Computed values

formula  symmetry  case  theory  remark  result
monoclinic KSbO2  #15  n-type carriers  r²SCAN with spin–orbit coupling  -  thermoelectric power (TEP) at 900 K with doping of 1e+18 per cubic centimetre -582 uV/K; thermoelectric power (TEP) at 900 K with doping of 1e+19 per cubic centimetre -385 uV/K; thermoelectric power (TEP) at 900 K with doping of 1e+20 per cubic centimetre -196 uV/K; thermoelectric power (TEP) at 900 K with doping of 1e+21 per cubic centimetre -61 uV/K
Bi2CrO6  Aea2  -  r²SCAN  -  index of refraction for a-polarized light 2.487; n (E ∥ b) 2.602; refractive index for light polarized along the c axis 2.490
NdPt3B  P4mm  -  HSE  -  intrinsic a-axis thermopower at room temperature 1 uV/K; intrinsic a-axis thermopower at 600 K 3 uV/K; intrinsic a-axis thermopower at 900 K 5 uV/K; Seebeck coefficient along c at zero doping and T = 300 K -1 uV/K; Seebeck coefficient along c at zero doping and T = 600 K -3 uV/K; Seebeck coefficient along c at zero doping and T = 900 K -5 uV/K
rhombohedral CaBi3O6  #148  -  HSE06 with spin–orbit coupling  -  undoped Seebeck coefficient at room temperature in the density-of-states scattering model 9 uV/K; undoped Seebeck coefficient at 600 K in the density-of-states scattering model 16 uV/K; undoped Seebeck coefficient at 900 K in the density-of-states scattering model 21 uV/K
triclinic ZnInGaTe2Se2  #1  n-type carriers  r²SCAN with spin–orbit coupling  -  maximum PF/τ at room temperature with a Seebeck coefficient of at least 100 μV/K in magnitude 1.6 ×10¹⁰ W/(m K² s); maximum PF/τ at 600 K with a Seebeck coefficient of at least 100 μV/K in magnitude 14 ×10¹⁰ W/(m K² s); maximum PF/τ at 900 K with a Seebeck coefficient of at least 100 μV/K in magnitude 33 ×10¹⁰ W/(m K² s)
montebrasite (LiAl(PO4)(OH))  -  n-type carriers  HSE06 with spin–orbit coupling  -  thermoelectric power (TEP) at 900 K with doping of 1e+18 per cubic centimetre -549 uV/K; thermoelectric power (TEP) at 900 K with doping of 1e+19 per cubic centimetre -352 uV/K; thermoelectric power (TEP) at 900 K with doping of 1e+20 per cubic centimetre -168 uV/K
ZrPdGe  Pnma  electrons  r²SCAN with spin–orbit coupling  The undoped crystal's own electrons and holes change the coefficient by 10 μV/K or more up to 10²⁰ per cm³ at 300 K, up to 10²¹ at 600 K and up to 10²¹ at 900 K, and the second set's often at heavier doping and lower temperature too. Those values hang on the overlap, and on giving electrons and holes the same relaxation time. HSE06 gives these bands no gap  (S²σ/τ)_max at room temperature 7.2 ×10¹⁰ W/(m K² s); (S²σ/τ)_max at T = 600 K 23 ×10¹⁰ W/(m K² s); (S²σ/τ)_max at T = 900 K 31 ×10¹⁰ W/(m K² s)
cubic GdAG (Gd3Al5O12)  #230  -  r²SCAN  -  Gd-projected mean phonon frequency 145 cm⁻¹; Al-projected mean phonon frequency 447 cm⁻¹; O-projected mean phonon frequency 478 cm⁻¹
monoclinic Ag2InGaTe2Se2  #5  calculated at 300 K  r²SCAN+rVV10  -  lattice thermal conductivity κ_L of an individual 100 nm crystallite along the a axis 0.55 W/m-K; intragrain lattice thermal conductivity along b for a grain size of 100 nm 0.44 W/m-K; grain-interior phonon thermal conductivity parallel to c at 100 nm grain size 0.51 W/m-K
SiO2  I-42d  -  r²SCAN  -  wavenumber of the most intense infrared band 1090 cm⁻¹; IR intensity of the most intense mode 1167 km/mol; total infrared intensity 2443 km/mol; highest polar LO phonon frequency 1236 cm⁻¹
monoclinic AgCrTeO6  #9  -  r²SCAN and HSE06  -  elastic stiffness C46 -2.5 GPa
orthorhombic lithium cuprate (Li2CuO2)  #71  -  r²SCAN and HSE06  -  highest polar LO phonon frequency 716 cm⁻¹
monoclinic aluminium phosphate (AlPO4)  #4  -  r²SCAN  -  Frohlich constant for electrons 2.13; polaron binding energy for electrons 192 meV; electron-polaron mass m_pol 0.86 m0; Frohlich coupling strength for holes 6.17; average longitudinal optical (LO) phonon energy 88 meV
cubic magnesia (MgO)  #225  n-type carriers  PBEsol on HSE06 bands  -  ħω_max 90 meV
cubic TiCoRuAl  #216  -  r²SCAN  -  F_vib including zero-point energy at 50 K 47 meV per atom; F_vib including zero-point energy at 100 K 46 meV per atom; F_vib including zero-point energy at 200 K 36 meV per atom; F_vib including zero-point energy at 298 K 17 meV per atom; F_vib including zero-point energy at 600 K -82 meV per atom; F_vib including zero-point energy at 1000 K -271 meV per atom
orthorhombic distrontium germanide  -  calculated at 600 K  r²SCAN  -  cubic-to-harmonic force ratio in percent at classical thermal displacements 26; 100 × τ_4ph⁻¹/τ_total⁻¹ for heat-carrying modes 16; percentage contribution of tunneling to thermal conductivity 34
orthorhombic aluminum monoxycarbide (Al2CO)  #33  -  r²SCAN  -  rms displacement u_rms of Al along [100] at T = 298 K 0.063 Å; b-axis RMS displacement of Al at 298 K 0.063 Å; Al c-axis RMS displacement at 298 K 0.065 Å; rms displacement u_rms of C along [100] at T = 298 K 0.062 Å; b-axis RMS displacement of C at 298 K 0.067 Å; C c-axis RMS displacement at 298 K 0.068 Å
orthorhombic SnSiP3  #62  p-type carriers  r²SCAN with spin–orbit coupling  The undoped crystal's own electrons and holes change the coefficient by 10 μV/K or more up to 10²¹ per cm³ at 300 K, up to 10²¹ at 600 K and up to 10²¹ at 900 K, and the second set's often at heavier doping and lower temperature too. Those values, of which some even have their sign reversed, hang on the overlap, and on giving electrons and holes the same relaxation time. r2SCAN can close a real gap. HSE06 gives these bands no gap  thermoelectric power (TEP) at 600 K with doping of 1e+18 per cubic centimetre -2 uV/K; thermoelectric power (TEP) at 600 K with doping of 1e+19 per cubic centimetre -2 uV/K; thermoelectric power (TEP) at 600 K with doping of 1e+20 per cubic centimetre -2 uV/K; thermoelectric power (TEP) at 600 K with doping of 1e+21 per cubic centimetre -4 uV/K
monoclinic lanthanum diarsenide (LaAs2)  #14  -  r²SCAN+rVV10  -  phonon cutoff frequency 238 cm⁻¹; highest LO phonon frequency at Γ 233 cm⁻¹; mean vibrational frequency 138 cm⁻¹; Debye temperature Θ_D based on the mean phonon frequency ⟨ω⟩ 264 K; widest gap in the phonon density of states 27 cm⁻¹; zero-point energy 25.6 meV per atom
monoclinic Sc2O2(SeO3)  #14  -  r²SCAN  -  peak center of the strongest Raman line 869 cm⁻¹; strongest Raman peak area as % of total spectral area 22; scattering efficiency of the strongest Raman line 180 ×10⁻⁹ per cm per sr; Raman scattering efficiency integrated over the whole spectrum 830 ×10⁻⁹ per cm per sr; isotropic average of the electronic dielectric tensor 3.75
Sr2MgBiSb  Cmc21  -  r²SCAN+rVV10  -  averaged Sr self-IFC 59 N/m; averaged Mg self-IFC 66 N/m; averaged Bi self-IFC 77 N/m; averaged Sb self-IFC 81 N/m
monoclinic Ta2PdSe2S4  #12  calculated at 600 K  r²SCAN+rVV10  -  lattice thermal conductivity κ_L of an individual 100 nm crystallite along the a axis 0.65 W/m-K; intragrain lattice thermal conductivity along b for a grain size of 100 nm 9.6 W/m-K; grain-interior phonon thermal conductivity parallel to c at 100 nm grain size 2.9 W/m-K
tetragonal magnesium indium telluride (MgIn2Te4)  #82  -  r²SCAN+rVV10  -  averaged Mg self-IFC 78 N/m; averaged In self-IFC 115 N/m; averaged Te self-IFC 95 N/m
orthorhombic Cd2OS  #36  -  HSE06 with spin–orbit coupling  -  thermoelectric power of the undoped crystal at 600 K -506 uV/K; thermoelectric power of the undoped crystal at 900 K -323 uV/K